Computed values

Calculations on the magnesium–zirconium complex (MgHf–ZrHf) in baddeleyite-type HfO2 (charge -1, spin 1/2, about C1 symmetry, nucleus: O with 2 Hf at 2.16 to 2.23 Å and 1 Mg at 2.17 Å, with the most spin) with DD-PBE0 on HSE06 geometries (remark: this charge is never the stable one) yield an isotropic ¹⁷O HFCC of -42.1 MHz, a ¹⁷O dipolar hyperfine coupling T (A∥ = a_iso + 2T) of -125 MHz, a ¹⁷O quadrupolar coupling constant C_Q of -14.8 MHz and a ∫(ρ↑ − ρ↓) dV over the atom's Voronoi cell of 0.854 electrons.

Calculations on the hafnium–vacancy complex (HfLa–VLa) in A-La2O3 (charge -1, spin 1/2, about C1 symmetry, nucleus: La with 8 O at 2.38 to 2.89 Å, 2.79 Å from the atom with the most spin) with r²SCAN on HSE06 geometries (remark: this charge is never the stable one; not fully relaxed) yield a ∫(ρ↑ − ρ↓) dV over the atom's Voronoi cell of -0.009 electrons.

With HSE06 ΔSCF on r²SCAN+rVV10 geometries, we obtain for an N atom (bonded to 2 C, and to Si of the surface) of intact adsorbed pyridine on amorphous Si3N4 terminated with 4.3 F and 4.3 NH per nm² (adsorbate coverage of 0.86 per nm²) (remark: not checked against measurements; one small patch, and a learned potential made the glass; the surface is metastable, as it has a lower form; less sure, as electrons probably drifted into a level that the hole pulls down) a ΔE_B(N 1s) vs. N bonded to 2 C in the free pyridine molecule of 1.24 eV.

With rev-vdW-DF2 on r²SCAN+rVV10 geometries, we obtain for the reaction Y-O + NH3 → Y-NH2 + H-O of one molecule with one Y-O bond in amorphous Y2O3 (at one 2.19 Å bond picked for a low transition state, with the attacked Y bonded to 6 O, and the leaving O to 3 Y at angles of 113° and 124° to the bond) (remark: the same calculation in r2SCAN+rVV10 missed its lab check on reaction energies; a learned potential made the glass; other bonds change too; the search is unsure in glasses with a metal; the attacked bond doesn't fully break; includes a lasting rearrangement of the glass) a Δ_rE relative to the infinitely separated molecule and glass, negative if exoergic of -0.21 eV.